First-principles data

cubic zinc selenide, titanium incorporated on the zinc sublattice, lowest-energy configuration for each charge state
functional: hybrid DFT (HSE06)
remark: not checked against measurements
ΔE_form at ε_vol = -1.5% (hydrostatic), q = +2, E_F at VBM: 85 meV
ΔE_form at ε_vol = +1.5% (hydrostatic), q = +2, E_F at VBM: -84 meV
formation energy shift for q = +2 at E_F = E_V under -2% in-plane biaxial strain on (001), energetically preferred orientation: 203 meV
formation energy shift for q = +2 at E_F = E_V under +2% in-plane biaxial strain on (001), energetically preferred orientation: 91 meV
change in defect formation energy at -1% strain under uniaxial stress along [110] for charge state +2, most favorable orientation, Fermi level at the VBM: 112 meV
change in defect formation energy at +1% strain under uniaxial stress along [110] for charge state +2, most favorable orientation, Fermi level at the VBM: 26 meV

gas-phase oxygen transfer Rh(acac) + N2O → RhO(acac) + N2, acac: acetylacetonate
functional: transition-state theory with Eckart tunneling on PBE0-D3(BJ)//ωB97X-D3(BJ)
remark: the same calculation in ωB97M-V missed its lab check on rates; a ground state's spin is unsure; a lower saddle may exist; a far lower saddle may exist
log10 k_HPL at 100 °C (k in cm³/molecule/s): -14.4
log10 k_HPL at 200 °C (k in cm³/molecule/s): -14.3
log10 k_HPL at 300 °C (k in cm³/molecule/s): -14.2
log10 k_HPL at 400 °C (k in cm³/molecule/s): -14.1

180° wall with an (010) wall plane in the polar o-phase (Pca2_1) of ZrO2, Pbca-like wall, sign-reversed tetragonal mode, polar layers in register, strains normal to the polar axis ε_a = 0%, ε_b = -3%
functional: r2SCAN+rVV10
remark: not checked against measurements
areal energy density of the domain wall: -62.5 mJ/m²
barrier for rigid one-step wall motion, O staying in its cation tetrahedron: 532.9 mJ/m²
intrinsic coercive field for rigid wall motion at 0 K, with O atoms staying within their cation tetrahedra: 27 MV/cm
change in polarization across the wall, with oxygen staying in its cation tetrahedron: 120.8 μC cm⁻²

RuTi (Pm-3m), migration of the nitrogen interstitial
functional: DFT (r2SCAN)
remark: not checked against measurements
migration barrier for 3D diffusion without ZPE correction: 2.03 eV
ZPE-corrected migration barrier for 3D diffusion: 2.00 eV

(101)-oriented alpha-cristobalite SiO2 with a silanol number of 4.9 OH/nm2 (all single silanols), reaction Ga-O-H* + ZnEt2 → Ga-O-ZnEt* + C2H6 (next cycle's ligand exchange; following O-H* + GaMe3 → O-GaMe2* + CH4 and then O-GaMe2* + H2O → O-GaMe(OH)* + CH4 and then O-GaMe(OH)* + H2O → O-Ga(OH)2* + CH4; the grafted Ga is bonded to one O and one OH of the surface), lateral cell size 1.63 nm²
functional: transition-state theory on rev-vdW-DF2//r2SCAN+rVV10
remark: r2SCAN+rVV10 missed its lab check on barriers; the starting surface has a lower form
log10 of the reaction rate per free site (s⁻¹) from the gas phase at 1 Torr and 100 °C: -2.7
log10 of the reaction rate per free site (s⁻¹) from the gas phase at 1 Torr and 200 °C: -2.1
log10 of the reaction rate per free site (s⁻¹) from the gas phase at 1 Torr and 300 °C: -1.6
log10 of the reaction rate per free site (s⁻¹) from the gas phase at 1 Torr and 400 °C: -1.3
base-10 log of the elementary-step rate constant, in s⁻¹, from the adsorbed initial state at 100 °C: 3.1
base-10 log of the elementary-step rate constant, in s⁻¹, from the adsorbed initial state at 200 °C: 5.2

beta-silicon nitride, boron incorporated on the silicon sublattice paired with a nitrogen vacancy, N site in a shell of 3 Si, mean radius 1.73 Å, charge states +1 and 0 with net moments of 1 μB and 0 μB respectively
functional: hybrid DFT (HSE06)
remark: one charge is never the lowest (negative U)
configuration-coordinate difference ΔQ between the q = +1 and q = 0 equilibrium geometries: 2.80 amu^½ Å
largest atomic displacement between the +1 and 0 charge states: 0.35 Å

bare Al(111), adsorbed product of the step SiH4 → SiH3* + H*, coverage 0.91 per nm²
functional: r2SCAN on r2SCAN+rVV10 geometries
remark: the product may have lower forms
work function Φ of the adsorbate/substrate system: 4.53 eV

tin-doped BP (F-43m) with a dopant concentration of 6.7×10²⁰ atoms/cm³ (1.56% of the boron replaced), neutral dopants arranged periodically, fixed undoped r2SCAN cell, without spin-orbit interaction
functional: TASK on r2SCAN geometries
remark: the same calculation in HSE06 missed its lab check
calculated E_g(doped) − E_g(undoped), taken between host-like band edges: -0.084 eV

the reaction ZrCl4(g) + 4/3 Si3H8(g) → ZrSi2(s) + 2 SiCl2(g) + 16/3 H2(g)
functional: RPBE//rev-vdW-DF2
remark: this method missed its lab check, putting depositions too far uphill
reaction energy without zero-point or thermal corrections: 3.17 eV
thermodynamic driving force as ΔG of reaction at 200 °C, each gas at 1 bar: 0.28 eV
thermodynamic driving force as ΔG of reaction at 300 °C, each gas at 1 bar: -0.25 eV
thermodynamic driving force as ΔG of reaction at 400 °C, each gas at 1 bar: -0.79 eV

gaseous Hf(OMe)4(OMe2), name: (dimethyl ether)tetramethoxohafnium
functional: PBE0-D3(BJ)//ωB97X-D3(BJ)
remark: not checked against measurements
VIE: 8.65 eV
adiabatic ionization potential with rearrangement of the cation: 7.90 eV

wurtzite GaN (P63mc), P on N's site next to a vacancy of Ga, net spin 1 μB at charge 0 and 0 μB at charge -1
functional: hybrid DFT (HSE06)
remark: the same atoms are lower as another defect; it has rearranged away from the named sites; one charge would lose its carrier to a band
configuration-coordinate difference ΔQ between the q = 0 and q = -1 equilibrium geometries: 9.65 amu^½ Å
largest atomic displacement between the 0 and -1 charge states: 1.12 Å

vacancy-compensated Gd-doped Pca2₁ Hf0.25Zr0.75O2, Gd on 6.25% of cation sites and vacancies on 1.56% of O sites, σ = 0, Zr23Hf7Gd2O63 SQS (one configuration), homogeneous P reversal through Pbcm, O anions traversing the metal planes
functional: r2SCAN+rVV10
remark: 4f levels left out
volume per cation site (TS): 33.41 Å³
calculated electronic band gap (at the transition state): 3.8 eV

AlN(10-10) terminated by one NH2 per surface Al atom and one H per surface N atom, recoil ejection of Al(NH2) from the surface, 17.25 eV center-of-mass recoil of Al(NH2) along the outward normal, with its Al atom 2.49 Å below the highest atom and 3 Al-N bonds to the substrate, cell area 0.93 nm², T = 0 K, one trajectory
functional: r2SCAN molecular dynamics
F_restoring on Al(NH2) at t = 62.3 fs: 1.74 eV/Å
F_restoring on Al(NH2) at t = 78.66 fs: 0.13 eV/Å
F_restoring on Al(NH2) at t = 94.94 fs: -0.13 eV/Å

tetragonal barium titanate, molybdenum interstitial, chemical potentials referenced to the elemental phases
functional: hybrid DFT (HSE06)
remark: the perfect host is probably unstable at 0 K; a lower state may be missing; a hybrid suits this metal reservoir poorly; not checked against measurements
formation energy at the VBM for charge state +2: 0.21 eV

hydroxylated monoclinic HfO2(-111), with 2.3 terminal OH and 2.3 bridging OH per nm², band of the Ru-C stretch of CH bonded to two C and Ru (2 modes per cell) at the reacting site after the step O-H* + Ru(EtCp)(dmpd) → O-Ru(EtCp)* + Hdmpd (dmpd = 2,4-dimethylpentadienyl), 1.3 nm² cell
functional: rev-vdW-DF2
remark: not checked against measurements; the product may have lower forms
infrared intensity per cell for polarization perpendicular to the surface: 2.6 km/mol

F* on Al/Cu-terminated η2-CuAl(001) (b < c < a), lateral cell area: 1.23 nm²
functional: rev-vdW-DF2
eΦ at an adsorbate coverage of 0.8 per nm²: 4.51 eV
average Bader charge per adsorbate at a coverage of 0.8 nm⁻²: -0.90 e
eΦ at an adsorbate coverage of 2.4 per nm²: 5.34 eV
average Bader charge per adsorbate at a coverage of 2.4 nm⁻²: -0.90 e
eΦ at an adsorbate coverage of 4.1 per nm²: 6.13 eV
average Bader charge per adsorbate at a coverage of 4.1 nm⁻²: -0.89 e

*IrF6 → *IrF5 + *F on NH*-precovered Ir(211), 7.3 NH* nm⁻², lateral cell area: 1.09 nm²
functional: rev-vdW-DF2
remark: this method missed its lab check on clean surfaces' barriers; the layer rearranges into a higher form than its reference, and a lower one may exist; the clean surface's value is doubtful
difference in gas-referenced transition-state energy between the covered and clean surfaces (covered − clean): 0.49 eV

gold (Fm-3m), molybdenum-vacancy complex, in the lowest-energy configuration along its migration path
functional: RPBE
remark: the same calculation in PBEsol missed its lab check
lowest eigenvalue of the elastic dipole tensor (positive for lattice expansion): -6.7 eV
second-largest principal component of the elastic dipole tensor (positive if the defect expands the lattice): -6.3 eV
maximum eigenvalue of the elastic dipole tensor P_ij (positive = expansive): -6.3 eV

IGZO (P2/m), aluminum incorporated on the gallium sublattice paired with a zinc vacancy, ordered cation arrangement, net magnetization 0 μB (q = 0), 1 μB (q = -1), local-minimum rather than ground-state structure for q = 0
functional: HISS
remark: one charge is never the lowest (negative U); may be a broken-symmetry spin state; such values missed their lab check
vertical luminescence energy for conduction-band electron capture, initial defect charge 0: 1.13 eV
vertical absorption energy for exciting an electron from the defect at charge -1 to the conduction band: 3.85 eV
vertical photoluminescence energy for hole capture at charge -1: 0.19 eV
vertical absorption energy for exciting a valence band electron to the defect at charge 0: 2.91 eV

Sb_Si near the interface of SiO2 with the polar (0001) and (000-1) faces of 4H-SiC, interface 2: SiO2 on C-face 4H-SiC(000-1), depth in SiC: 1.3 Å, nearest neighbors of site: 4 C
functional: TASK
remark: one site in one model; includes a wider rearrangement of the stack; not converged with the cell's size; the same calculation in HSE06 missed its lab check
disproportionation energy U_eff for 2 D^q → D^(q+1) + D^(q−1), q = 0: -2.63 eV

ordered In0.25Al0.75P (P-43m), bismuth incorporated on the indium sublattice, ordered phase of the alloy
functional: G0W0 from r2SCAN + r2SCAN relaxation energies
remark: spin-orbit coupling matters here, and is left out; the host's gap may be too narrow; not converged with the cell's size; not checked against measurements
transition level ε(+/2+) measured from the VBM: 0.77 eV
transition level ε(0/+) measured from the VBM: 1.34 eV

Ga-Zn-O in the amorphous phase (Ga:Zn at. ratio 5:1), O atom (bonded to 3 Ga at 1.87 to 2.06 Å), non-defective cell, melt-quench realization 3
functional: HSE06 on r2SCAN geometries
remark: such values missed their lab check; a learned potential made the glass
¹⁷O quadrupolar coupling constant C_Q: 5.17 MHz

Si2N2O (Cmc21), Al on Si's site next to P on Si's site, charge +1, spin 1/2, about C1 symmetry, nucleus: Al with 1 O at 1.74 Å and 3 N at 1.79 to 1.92 Å, part of the defect, 1.92 Å from the atom with the most spin
functional: DD-PBE0 on HSE06 geometries
aluminum-27 nuclear quadrupole coupling eQV_zz/h: 11.1 MHz
Voronoi spin population of the atom: -0.004 electrons

C diffusion along the coincidence interface of Ir(111) with TiN(001), matched at 16:11 surface cells, rotated by 4.3°, TiN strained by 3.6% and 0.3%
functional: RPBE
remark: the same calculation in r2SCAN missed its lab check; an idealized interface
ΔE_seg (reference: most stable solute site in bulk Ir, negative = segregation favored): -2.21 eV

A-lanthanum oxide, yttrium incorporated on the lanthanum sublattice paired with a lanthanum vacancy, charge state -3
functional: DFT (r2SCAN)
remark: such values missed their lab check, which had only other elements
initial-state La 3d core-level binding-energy shift relative to the perfect crystal, averaged over 2 atoms 3.2 Å from the defect center: -0.39 eV
initial-state La 3d core-level shift ΔE_B with respect to the perfect crystal for the atom at 6.1 Å from the defect centre: -0.54 eV

amorphous indium gallium zinc oxide with an atomic ratio of In:Ga:Zn = 5:1:3, Zn atom (bonded to 4 O; 2.37 Å from the defect) at interstitial H (charge -1; as a hydroxyl; nearest metals Zn at 2.4 Å, Zn at 2.5 Å, In at 2.7 Å, In at 3.0 Å and Zn at 3.1 Å)
functional: DFT (r2SCAN)
remark: not checked against measurements; a learned potential made the glass; it may ionize in a larger cell; metals trap two of the electrons, and in HSE06 such forms are almost never as stable as charge +1; without the cell's charged background, about 0.2 eV higher per unit of positive charge; with the core hole its sign may differ
initial-state contribution to the Zn 1s binding energy shift from the average over Zn atoms in the defect-free film: 0.02 eV
change in the atom's initial-state Zn 1s binding energy on introducing the defect: -0.18 eV

hydrogen interstitial (H_i) in a-In-Ga-Zn-O with In:Ga:Zn = 4:1:1, E_F at CBM, ½H2 as reference state, 174-atom structure no. 6
functional: HSE06 (relaxed in HSE06)
remark: a learned potential made the glass; the activation energy is too high, to judge by measurements
E_f + E_m (lowest formation energy, long-range migration barrier), q = +1: -0.08 eV

alpha-alumina, lanthanum incorporated on the aluminum sublattice paired with silicon incorporated on the aluminum sublattice, lowest-energy configuration for each charge state
functional: DD-r2SCAN
remark: the pair may not be bound; the supercell may bias an open shell's anisotropy; not checked against measurements
lowest principal value of the defect elastic dipole, q = +2, Fermi energy at the valence-band maximum (expansion positive): 22.7 eV
P_2 (principal elastic dipole components ordered P_1 ≤ P_2 ≤ P_3, positive = expansive), q = +2, E_F = E_VBM: 28.0 eV
maximum eigenvalue of the elastic dipole tensor P_ij for q = +2 and E_F = E_VBM (positive = expansive): 33.0 eV

tungsten (Im-3m), W vacancy at the ⟨100⟩ edge dislocation, ⟨100⟩(011) slip system, dislocation line along ⟨011⟩, one defect every 8.9 Å along the dislocation
functional: r2SCAN on PBEsol geometries
remark: this method missed its lab check
binding energy to the dislocation (positive = attractive): 2.86 eV

Nb_1 on Rh(111), unreacted with the surface
functional: DFT (PBEsol)
remark: the same calculation in r2SCAN+rVV10 missed its lab check; the program warned about an electronic state
single-atom adsorption strength relative to the gas-phase atom (higher = more strongly bound): 7.67 eV

amorphous indium gallium zinc oxide with an atomic ratio of In:Ga:Zn = 2:1:3, O atom (bonded to 2 Ga and 1 Zn at 1.81 to 1.99 Å), non-defective cell, melt-quench realization 3
functional: DFT (r2SCAN)
remark: such values missed their lab check; a learned potential made the glass
¹⁷O quadrupolar coupling constant C_Q: 4.95 MHz
EFG tensor asymmetry: 0.48

α-gallium oxide (R-3c), cerium incorporated on the gallium sublattice
functional: DD-RSH-CAM
remark: not checked against measurements
spectral width of the emission at T = 300 K (h⁺ capture, initial q = 0): 0.74 eV